Q: What does r2SCAN meta-GGA give for CaCdTi4O8 (Amm2)?
A: The D(E) averaged from about 0.4 eV below to about 0.4 eV above EF is 0.415 states/eV per atom.